Al3TiN4 [I4/mmm]; r2SCAN; a-axis length 4.106 Å; lattice parameter c 8.228 Å
RbCl2 [I4/mmm], F substituting for Cl (6-fold site), 1 in 20; r2SCAN; substitutional energy -1.16 eV
ordered Cd0.5Zn0.5S0.375Se0.625 [P3m1], Ag_Cd (site 2 of 4), doped with 25% silver; MS-B86bl; theoretical largest E_g near the Fermi energy 0.651 eV; theoretical electronic gap between occupied and empty levels 0.000 eV
Ga4CuRh3 [I4/mmm]; MACE-MPA-0 (machine-learned potential) (remark: doubtful: it relaxed to a cell whose proportions differ from the given one's by over 8%; without LO-TO splitting); highest phonon wavenumber at q = 0 (without LO–TO splitting) 198 1/cm